formula; symmetry; system; theory; remark; result
As-terminated In₀.₅Ga₀.₅As(001)/Al₂O₃ heterostructure; -; "As atom (bonded to 1 H at 1.50 Å, 1 Al at 2.45 Å, 1 Ga at 2.52 Å and 1 In at 2.65 Å; bonded to the added H; 1.4 Å into the In0.5Ga0.5As from the interface) at a regular As-As bond with added 2 H (charge 0; 1.2 Å into the In0.5Ga0.5As from the interface) in a stack"; r2SCAN ΔSCF on HSE06 geometries; "atoms' shifts narrowly missed their lab check; one small model of the interface; the alloy is an ordered stand-in; atoms move off their sites"; As 3d chemical shift relative to the same atom in the absence of the defect 0.31 eV
TaC; Fm-3m; In on Ta's site, rich limits set by the pure elements or spontaneous vacancies, ignoring other compounds; PBEsol on r2SCAN geometries; not checked against measurements; "solution energy of In under Ta-rich conditions, relative to bulk In 4.35 eV; solution energy of In under C-rich conditions, relative to bulk In 3.92 eV"